Calculated properties

formula & method & remark & result \\
\hline
film of MgF$_{2}$(110) [P4$_{2}$/mnm] on TiO$_{2}$(110) [P4$_{2}$/mnm], fit 4 & r²SCAN+rVV10 & - & ideal work of separation 0.772 J m-2; minimum distance across the interface d$_{min}$ 1.92 Å; interfacial dipole energy 0.734 eV \\
film of SrHfO$_{3}$(001) [Pnma] on AlGaAs$_{2}$(100) [P$\bar{4}$m2] [zincblende (110)] & r²SCAN+rVV10 & - & ideal work of separation 1.85 J m-2; minimum distance across the interface d$_{min}$ 1.77 Å; interfacial dipole energy -1.62 eV \\
Fm-3m Au(110) on F-43m CdS(110) & r²SCAN+rVV10 & this method failed a lab check: work of separation & ideal work of separation 1.16 J m-2 \\
film of AlAs(110) [F$\bar{4}$3m] on InS(010) [Pnnm] & r²SCAN+rVV10 & - & ideal work of separation 1.26 J m-2; minimum distance across the interface d$_{min}$ 2.23 Å; interfacial dipole energy -1.12 eV \\